Task: estimate the r2SCAN shifted to the HSE06 gap result for Na$_{2}$AmCO$_{7}$P (space group P2$_{1}$/m, monoclinic).
Answer: refractive index along the b axis at 589 nm 1.56, principal refractive index at 589 nm (17° from a) 1.63 and refractive index at 17° from [001] at a wavelength of 589 nm 1.67

Task: estimate the r2SCAN shifted to the HSE06 gap result for CsF$_6$PdZn (space group Imma).
Answer: refractive index n$_{a}$ at 589 nm 1.70, refractive index along the b axis at 589 nm 2.02 and index of refraction along c at a wavelength of 589 nm 1.70

Task: estimate the r2SCAN+U shifted to the HSE06 gap result for MgCrV(PO4)2F2 (space group P1).
Answer: refractive index at 3° from [001] at a wavelength of 589 nm 1.67, principal refractive index at 589 nm (41° from a) 1.74 and principal refractive index at 589 nm (53° from b) 1.76

Task: estimate the r2SCAN+rVV10 shifted to the HSE06 gap result for Bi$_{2}$BaF$_{12}$ (space group P1, triclinic).
Answer: refractive index at 25° from [001] at a wavelength of 589 nm 1.59, principal refractive index at 589 nm (12° from b) 1.61 and principal refractive index at 589 nm (45° from a) 1.62

Q: What does r2SCAN+rVV10 shifted to the HSE06 gap give for C$_{13}$H$_{15}$O$_{4}$P (space group P2$_{1}$, monoclinic)?
A: The principal refractive index at 589 nm (23° from a) is 1.61, the refractive index along the b axis at 589 nm is 1.82 and the refractive index at 29° from [001] at a wavelength of 589 nm is 2.06.

Q: What does r2SCAN+rVV10 shifted to the HSE06 gap give for Y$_{2}$TlRbS$_{4}$ (space group P$\bar{6}$m2, hexagonal)?
A: The refractive index for 589 nm light polarised normal to the c axis is 2.47 and the index of refraction along c at a wavelength of 589 nm is 2.48.

Task: estimate the r2SCAN+rVV10 shifted to the HSE06 gap result for PuAcTl$_{2}$S$_{4}$ (space group P2/m, monoclinic).
Answer: refractive index at 589 nm normal to the ab plane 2.46, refractive index n$_{a}$ at 589 nm 2.53 and refractive index along the b axis at 589 nm 2.56

Q: What does r2SCAN shifted to the HSE06 gap+SOC give for AuBr$_2$CsF (space group I4/mmm)?
A: The refractive index for 589 nm light polarised normal to the c axis is 0.60 and the index of refraction along c at a wavelength of 589 nm is 1.87.

Q: What does r2SCAN shifted to the HSE06 gap give for BaCuHo$_2$O$_5$ (space group Pnma)?
A: The refractive index n$_{a}$ at 589 nm is 2.09, the refractive index along the b axis at 589 nm is 2.08 and the index of refraction along c at a wavelength of 589 nm is 1.98.

Task: estimate the r2SCAN shifted to the HSE06 gap result for Sm2Mn3Sb4S12 (space group P-1).
Answer: refractive index at 16° from [001] at a wavelength of 589 nm 3.35, principal refractive index at 589 nm (49° from a) 3.53 and principal refractive index at 589 nm (41° from b) 3.75

Q: What does r2SCAN shifted to the HSE06 gap give for Tl2Cd2(SO4)3 (space group P212121)?
A: The refractive index n$_{a}$ at 589 nm is 1.79, the refractive index along the b axis at 589 nm is 1.78 and the index of refraction along c at a wavelength of 589 nm is 1.78.
In experiments on Tl2Cd2(SO4)3 (P213), the refractive index is 1.73 (at 589 nm). In experiments on Tl2Cd2(SO4)3 (langbeinite), the refractive index is 1.73 (single crystal, at 589 nm).

Q: What does r2SCAN shifted to the HSE06 gap+SOC give for Bi$_{2}$AuCs$_{5}$ (space group R$\bar{3}$m, rhombohedral)?
A: The refractive index for 589 nm light polarised normal to the c axis is 3.06 and the index of refraction along c at a wavelength of 589 nm is 3.99.

Q: What does r2SCAN+rVV10 shifted to the HSE06 gap give for HgNa$_{2}$Se$_{2}$ (space group I4/mmm, tetragonal)?
A: The refractive index for 589 nm light polarised normal to the c axis is 2.00 and the index of refraction along c at a wavelength of 589 nm is 2.79.

Q: What does r2SCAN+U shifted to the HSE06 gap give for WUO$_{5}$ (space group P222$_{1}$, orthorhombic)?
A: The refractive index n$_{a}$ at 589 nm is 2.44, the refractive index along the b axis at 589 nm is 1.91 and the index of refraction along c at a wavelength of 589 nm is 2.28.

Task: estimate the r2SCAN shifted to the HSE06 gap result for Mg2InVN4 (space group Pmn21).
Answer: refractive index n$_{a}$ at 589 nm 2.56, refractive index along the b axis at 589 nm 2.42 and index of refraction along c at a wavelength of 589 nm 2.54

Task: estimate the r2SCAN+rVV10 shifted to the HSE06 gap result for Ag2KPSe3S (space group Cm, No. 8).
Answer: principal refractive index at 589 nm (11° from a) 2.54, refractive index at 52° from [001] at a wavelength of 589 nm 2.78 and refractive index along the b axis at 589 nm 2.79